Simulation summary

## a free-standing (100) film of 6 cation layers cut from antipolar orthorhombic (Pbca) HfO2, indexed on a 10.0 × 5.2 × 5.0 Å cell, with 1 × (O replaced by NH) on each face per 26 Å² cell
LDA on r²SCAN+rVV10 geometries results
remark: not checked against measurements; sensitive to the arrangement of H
magnitude of the difference between its faces' vacuum levels: 0.00 eV